DFT results

Calculations on polar orthorhombic (Pca2_1) Hf0.5Zr0.5O2, W on 6.25% of cation sites, compensating cation vacancies on 3.12% of cation sites (zero pressure, one Zr15Hf14W2O64 SQS) with r2SCAN+rVV10 yield a mean Born effective charge of W of 6.73 e, a mean Born effective charge of Hf of 5.30 e, a mean Born effective charge of Zr of 5.34 e and a mean Born effective charge of O of -2.62 e.
With r2SCAN+rVV10, we obtain for the tetragonal P42/nmc phase of Hf0.5Zr0.5O2 with W substituting on 12.5% of the cation sublattice, charge-balanced by vacancies on 6.25% of the cation sites (zero pressure, one Zr14Hf12W4O64 SQS) (remark: the tetragonal cell is distorted, and is tetragonal only on average) a mean Born effective charge of W of 6.60 e, a mean Born effective charge of Hf of 5.33 e, a mean Born effective charge of Zr of 5.39 e and a mean Born effective charge of O of -2.59 e.